First-principles data

## hexagonal Br2IK in P6_3/mmc, No. 194
rev-vdW-DF2 results
hole mass (harmonic mean over directions): 1.830 m_e
elastic constant C11: 8.56 GPa
elastic constant C12: 6.84 GPa
elastic constant C13: 10.60 GPa
elastic constant C33: 27.01 GPa